## anatase TiO2 co-doped with 2 Sc on Ti and 2 Cl on O sites per 8 formula units, lowest arrangement found, stress-free, space group P1, the ideal anatase cell's axes a ≤ b
r²SCAN+rVV10 results
remark: not checked against measurements
lattice constant a: 3.798 Å
lattice constant b: 3.825 Å
lattice constant c: 11.444 Å
volume per formula unit: 41.03 Å³
largest deviation of a cell angle from 90°: 9.2 degrees

## perovskite phase of BaZrO3, (110) film at -2% biaxial strain, space group Imma, pseudocubic axes a ≤ b
DFT (LDA) results
remark: not checked against measurements
lattice constant a: 4.139 Å
lattice constant b: 4.139 Å
lattice constant c: 4.063 Å
volume per formula unit: 69.57 Å³
mean bond angle at the anions that join octahedra: 167.5 degrees
largest deviation of a cell angle from 90°: 2.1 degrees